## amorphous In-Ga oxide (In:Ga = 1:5), Ga atom (bonded to 5 O; 3.24 Å from the defect) at interstitial H (charge -1; as H on metal; nearest metals Ga at 1.7 Å, Ga at 1.8 Å, Ga at 2.7 Å, Ga at 3.2 Å and Ga at 3.2 Å)
DFT-r2SCAN results
remark: not checked against measurements; a learned potential made the glass; usually not the lowest form at this charge; without the cell's charged background, about 0.2 eV higher per unit of positive charge; with the core hole its sign may differ
initial-state Ga 1s binding-energy shift (relative to its element's mean in the defect-free film): -0.52 eV
initial-state Ga 1s binding-energy shift (relative to the same atom without the defect): -0.21 eV

## In-Ga-O in the amorphous phase (In:Ga at. ratio 1:2), Ga atom (with a share of the trapped electrons; neighbours O at 1.88, 1.90 and 1.92 Å; nearest metal In at 2.60 Å; 2.47 Å from the defect) at interstitial H (charge -1; as a hydroxyl; nearest metals Ga at 2.5 Å, Ga at 2.6 Å, In at 2.8 Å, In at 3.0 Å and In at 3.1 Å)
DFT-r2SCAN results
remark: not checked against measurements; a learned potential made the glass; metals trap two of the electrons, and in HSE06 such forms are almost never as stable as charge +1; includes a lasting rearrangement of the glass; without the cell's charged background, about 0.2 eV higher per unit of positive charge; with the core hole its sign may differ
initial-state Ga 1s binding-energy shift (relative to its element's mean in the defect-free film): 0.45 eV
initial-state Ga 1s binding-energy shift (relative to the same atom without the defect): 0.51 eV

## amorphous Ga-Zn oxide (Ga:Zn = 5:1), Ga atom (bonded to 4 O; 2.84 Å from the defect) at an O vacancy holding one H (charge +1; as H on metal; the missing O was bonded to 2 Ga and 1 Zn; nearest metals Ga at 1.7 Å, Zn at 2.0 Å, Ga at 2.5 Å, Ga at 2.8 Å and Ga at 3.2 Å)
DFT-r2SCAN results
remark: not checked against measurements; a learned potential made the glass; without the cell's charged background, about 0.2 eV higher per unit of positive charge; with the core hole its sign may differ
initial-state Ga 1s binding-energy shift (relative to its element's mean in the defect-free film): 0.01 eV
initial-state Ga 1s binding-energy shift (relative to the same atom without the defect): 0.14 eV

## amorphous Ga-Zn oxide (Ga:Zn = 1:2), Ga atom (bonded to 4 O; 2.53 Å from the defect) at an O vacancy holding two H (charge +2; as one H on metal and a hydroxyl; the missing O was bonded to 1 Ga and 3 Zn; nearest metals Zn at 1.7 Å, Zn at 2.0 Å, Zn at 2.9 Å, Ga at 3.0 Å and Zn at 3.1 Å)
DFT-r2SCAN results
remark: not checked against measurements; a learned potential made the glass; includes a lasting rearrangement of the glass; without the cell's charged background, about 0.2 eV higher per unit of positive charge; with the core hole its sign may differ
initial-state Ga 1s binding-energy shift (relative to its element's mean in the defect-free film): -0.21 eV
initial-state Ga 1s binding-energy shift (relative to the same atom without the defect): 0.39 eV

## amorphous Ga2O3 (a-Ga2O3), Ga atom (bonded to 4 O; 3.29 Å from the defect) at interstitial H (charge -1; as H on metal; nearest metals Ga at 1.6 Å, Ga at 2.8 Å, Ga at 2.9 Å, Ga at 3.0 Å and Ga at 3.2 Å)
DFT-r2SCAN results
remark: not checked against measurements; a learned potential made the glass; usually not the lowest form at this charge; without the cell's charged background, about 0.2 eV higher per unit of positive charge; with the core hole its sign may differ
initial-state Ga 1s binding-energy shift (relative to its element's mean in the defect-free film): 0.38 eV
initial-state Ga 1s binding-energy shift (relative to the same atom without the defect): -0.14 eV

## amorphous Ga-Zn oxide (Ga:Zn = 2:1), Ga atom (neighbours O at 1.83, 1.84 and 1.91 Å; H at 1.64 Å; nearest metal Zn at 3.16 Å; 1.64 Å from the defect) at interstitial H (charge -1; as H on metal; nearest metals Ga at 1.6 Å, Zn at 1.8 Å, Zn at 3.0 Å, Ga at 3.4 Å and Ga at 3.4 Å)
DFT-r2SCAN results
remark: not checked against measurements; a learned potential made the glass; usually not the lowest form at this charge; without the cell's charged background, about 0.2 eV higher per unit of positive charge; with the core hole its sign may differ
initial-state Ga 1s binding-energy shift (relative to its element's mean in the defect-free film): -0.22 eV
initial-state Ga 1s binding-energy shift (relative to the same atom without the defect): -0.24 eV

## amorphous oxide with a metal composition of In:Ga:Zn = 1:2:1, Ga atom (bonded to 4 O; 2.55 Å from the defect) at an O vacancy (charge +2; the missing O was bonded to 2 Ga and 2 Zn; nearest metals Ga at 2.1 Å, Zn at 2.2 Å, Zn at 2.5 Å, Ga at 2.6 Å and Ga at 3.4 Å)
DFT-r2SCAN results
remark: not checked against measurements; a learned potential made the glass; without the cell's charged background, about 0.2 eV higher per unit of positive charge; with the core hole its sign may differ
initial-state Ga 1s binding-energy shift (relative to its element's mean in the defect-free film): 0.77 eV
initial-state Ga 1s binding-energy shift (relative to the same atom without the defect): 0.55 eV

## amorphous oxide with a metal composition of In:Ga:Zn = 1:3:2, Ga atom (with a share of the trapped electrons; neighbours O at 1.86, 1.87 and 1.89 Å; nearest metal In at 2.54 Å; 3.36 Å from the defect) at interstitial H (charge -1; as a hydroxyl; nearest metals Ga at 2.4 Å, Ga at 2.7 Å, Ga at 2.7 Å, In at 2.7 Å and In at 2.8 Å)
DFT-r2SCAN results
remark: not checked against measurements; a learned potential made the glass; metals trap two of the electrons, and in HSE06 such forms are almost never as stable as charge +1; without the cell's charged background, about 0.2 eV higher per unit of positive charge; with the core hole its sign may differ
initial-state Ga 1s binding-energy shift (relative to its element's mean in the defect-free film): 0.11 eV
initial-state Ga 1s binding-energy shift (relative to the same atom without the defect): 0.29 eV

## amorphous oxide with a metal composition of In:Ga:Zn = 2:3:1, Ga atom (bonded to 4 O; 3.89 Å from the defect) at an O vacancy (charge +2; the missing O was bonded to 1 In, 1 Ga and 1 Zn; nearest metals Zn at 1.7 Å, Ga at 1.9 Å, In at 2.3 Å, Ga at 3.5 Å and Ga at 3.8 Å)
DFT-r2SCAN results
remark: not checked against measurements; a learned potential made the glass; without the cell's charged background, about 0.2 eV higher per unit of positive charge; with the core hole its sign may differ
initial-state Ga 1s binding-energy shift (relative to its element's mean in the defect-free film): 0.29 eV
initial-state Ga 1s binding-energy shift (relative to the same atom without the defect): 0.03 eV

## amorphous oxide with a metal composition of In:Ga:Zn = 1:4:1, Ga atom (bonded to 4 O; 3.60 Å from the defect) at an O vacancy holding two H (charge 0; as two H on metals; the missing O was bonded to 1 In, 1 Ga and 1 Zn; nearest metals Ga at 1.7 Å, Zn at 2.1 Å, In at 2.3 Å, Ga at 3.3 Å and Ga at 3.7 Å)
DFT-r2SCAN results
remark: not checked against measurements; a learned potential made the glass; with the core hole its sign may differ
initial-state Ga 1s binding-energy shift (relative to its element's mean in the defect-free film): 0.08 eV
initial-state Ga 1s binding-energy shift (relative to the same atom without the defect): 0.03 eV